Simulation summary

At the PBEsol level, the (100) surface plane of strontium palladium gold silicide SrPdAuSi₂ in I-4m2, No. 119 (6.5 Å film) shows a density of states within about 0.2 eV of the Fermi level of 0.662 states/eV per atom. At the PBEsol level, intermetallic Pd₂AuSn₄ in R-3m, No. 166 shows a density of states within about 0.2 eV of the Fermi level of 0.342 states/eV per atom. At the r2SCAN+D3(BJ)-ATM level, the (100) intermetallic Mg₄In₅Ga surface in P-1, No. 2 (10.2 Å film) shows a density of states within about 0.2 eV of the Fermi level of 0.426 states/eV per atom. According to LDA, a nanosheet of AgGeSeS₂ in C2/m, No. 12 (1 layer) has a density of states within about 0.2 eV of the Fermi level of 0.552 states/eV per atom. At the r2SCAN+rVV10 level, the (001) intermetallic NiAu surface in P4/nmm, No. 129 (13.9 Å film) shows a density of states within about 0.2 eV of the Fermi level of 0.727 states/eV per atom, a spin polarisation near the Fermi level of -57.24 % and a largest spin moment on one atom of 0.773 μB. At the PBEsol level, the (101) intermetallic CrNi₄ surface in I4/m, No. 87 (8.7 Å film) shows a density of states within about 0.2 eV of the Fermi level of 1.459 states/eV per atom. At the r2SCAN+D3(BJ) level, the (110) surface of Rh2CuAl in Fm-3m (8.3 Å film) shows a density of states within about 0.2 eV of the Fermi level of 0.818 states/eV per atom. At the HSE06 level, the (110) surface of RuCuZn2 in Fm-3m (4.2 Å film) shows a density of states within about 0.2 eV of the Fermi level of 0.429 states/eV per atom. At the PBEsol level, the (010) surface plane of zirconium palladium germanide ZrPdGe in P2₁/m, No. 11 (7.9 Å film) shows a density of states within about 0.2 eV of the Fermi level of 0.623 states/eV per atom. According to r2SCAN+SOC, the (100) surface plane of lanthanum platinum germanide LaPtGe₃ in I4mm, No. 107 (4.5 Å film) has a density of states within about 0.2 eV of the Fermi level of 0.436 states/eV per atom. According to MS-PBEl, the (110) surface of MgLaYAg in P4mm (10.6 Å film) has a density of states within about 0.2 eV of the Fermi level of 1.030 states/eV per atom. According to LDA, a (10-10)-oriented film of intermetallic Fe₃Al (about 9 Å thick ({10-10} on the underlying hexagonal axes), with Ru for the outermost Fe) has a density of states within about 0.2 eV of the Fermi level of 0.983 states/eV per atom, a spin polarisation near the Fermi level of 5.27 % and a largest spin moment on one atom of 1.882 μB. According to vdW-DF-cx, a nanosheet of tungsten rhenium sulfide WReS₄ in Pmmn, No. 59 (1 layer) has a density of states within about 0.2 eV of the Fermi level of 0.518 states/eV per atom. According to HSE03, the (001) surface plane of cobalt chromium phosphide CoCrP₂ in P2₁/m, No. 11 (11.6 Å film) has a density of states within about 0.2 eV of the Fermi level of 0.552 states/eV per atom. According to LDA, the (11-20) intermetallic Sc₄PdZnGa₂ surface in R-3m, No. 166 (11.7 Å film) has a density of states within about 0.2 eV of the Fermi level of 0.763 states/eV per atom. At the PBEsol level, the (010) surface of Pt2AuZn6 in C2/m (7.6 Å film) shows a density of states within about 0.2 eV of the Fermi level of 0.317 states/eV per atom. At the HSEsol level, intermetallic Ca₅Mg₄Y in P4/mmm, No. 123 shows a density of states within about 0.2 eV of the Fermi level of 0.835 states/eV per atom. According to LDA, MoCrCN in P3m1, No. 156 has a density of states within about 0.2 eV of the Fermi level of 0.482 states/eV per atom and a mean Fermi velocity of 4.208 10⁵ m/s. At the rev-vdW-DF2 level, the (11-20) surface plane of tantalum niobium carbide TaNb₂C₂ in R-3m, No. 166 (7.8 Å film) shows a density of states within about 0.2 eV of the Fermi level of 0.643 states/eV per atom. According to PBEsol, the gallium aluminum arsenide GaAlAs₂ in Imm2, No. 44 has a density of states within about 0.2 eV of the Fermi level of 0.383 states/eV per atom. At the GAM level, intermetallic VMo₂ in Cmcm, No. 63 shows a density of states within about 0.2 eV of the Fermi level of 0.531 states/eV per atom. At the r2SCAN+D3(BJ)-ATM+SOC level, the (110) surface of CuAlGe in F-43m (8.1 Å film) shows a density of states within about 0.2 eV of the Fermi level of 0.250 states/eV per atom. At the rev-vdW-DF2 level, SbSe₂ in P-3m1, No. 164 shows a density of states within about 0.2 eV of the Fermi level of 0.607 states/eV per atom and a mean Fermi velocity of 5.338 10⁵ m/s. At the optPBE-vdW level, the (110) surface plane of titanium iron nitride Ti₃FeN in Cmcm, No. 63 (11.4 Å film) shows a density of states within about 0.2 eV of the Fermi level of 0.810 states/eV per atom. According to HSE12s, the (010) surface plane of manganese iron germanide MnFeGe in Pmmn, No. 59 (9.4 Å film) has a density of states within about 0.2 eV of the Fermi level of 0.303 states/eV per atom, a spin polarisation near the Fermi level of 3.63 % and a largest spin moment on one atom of 4.420 μB. According to r2SCAN+rVV10, the (10-11) surface of Co2PdNi2 in R-3m (4.4 Å film) has a density of states within about 0.2 eV of the Fermi level of 0.769 states/eV per atom, a spin polarisation near the Fermi level of -61.27 % and a largest spin moment on one atom of 2.099 μB. At the WC level, the (110) intermetallic PdAgZnIn surface in F-43m, No. 216 (9.0 Å film) shows a density of states within about 0.2 eV of the Fermi level of 0.348 states/eV per atom. According to TM, the (010) surface plane of magnesium nickel silicide MgNiSi in Pnma, No. 62 (4.0 Å film) has a density of states within about 0.2 eV of the Fermi level of 0.499 states/eV per atom. At the HISS level, the (100) surface plane of calcium rhodium silicide CaRhSi in P4/nmm, No. 129 (6.1 Å film) (remark: doubtful) shows a density of states within about 0.2 eV of the Fermi level of 0.557 states/eV per atom. According to PBEsol, the (110) intermetallic TiRuCoAl surface in F-43m, No. 216 (8.3 Å film) has a density of states within about 0.2 eV of the Fermi level of 0.558 states/eV per atom. At the r2SCAN level, a (110) film of CrIr4 (about 8 Å thick ({210} on the underlying cubic axes)) shows a density of states within about 0.2 eV of the Fermi level of 1.140 states/eV per atom, a spin polarisation near the Fermi level of 21.83 % and a largest spin moment on one atom of 2.658 μB. At the HSE06 level, the (010) surface of LaYIrGa in Amm2 (8.3 Å film) shows a density of states within about 0.2 eV of the Fermi level of 0.622 states/eV per atom.